Calculations on Ba4CuAgIn2O8 in I4/mmm, No. 139 with PBEsol yield a density of states within about 0.4 eV of the Fermi level of 0.339 states/eV per atom.
Calculations on Hf2Ga2C in R-3m, No. 166 with HSE06 yield a volume of 17.5 Å³/atom.
Calculations on MgZr3C in Pm-3m, No. 221 with PET-MAD-S 1.6 (machine-learned potential) yield a volume of 19.3 Å³/atom.
Calculations on KScO2 in P63/mmc, No. 194 (external pressure of 10 GPa) with r2SCAN yield a bulk modulus of 152 GPa.
With r2SCAN+D4+SOC, we obtain for Rb2SrCdBi2 in P-4m2, No. 115 a volume of 40.6 Å³/atom.
With PET-OMat-S (machine-learned potential), we obtain for ordered Cs0.5Rb0.5Te0.5Se0.5 in P3m1, No. 156 a bulk modulus of 11 GPa.
With PBEsol, we obtain for CrAs2 in Pnnm, No. 58 (90-degree spiral spin configuration) a density of states within about 0.4 eV of the Fermi level of 0.502 states/eV per atom, a largest spin moment on one atom of 1.835 μB and an energy relative to the parallel start of 40.28 meV per Cr atom.
Calculations on ZrSPo in Pnma (+3% uniaxial strain along [100]) with vdW-DF2 yield a volume of 32.5 Å³/atom.
With EAM (force field), we obtain for MgTaPd6 in P4/mmm, No. 123 a lowest optical phonon at the zone centre (negative if imaginary) of 82.83 cm⁻¹.
With SG4, we obtain for NiPd7Al8 in Cm, No. 8 a calculated band gap of 0.00 eV.
With HSE06, we obtain for Ca2ZnO3 in P-3m1 an electron effective mass of 0.38 m_e.
With PBEsol, we obtain for Na3CrBr6 in P-31c an electron effective mass of 4.42 m_e.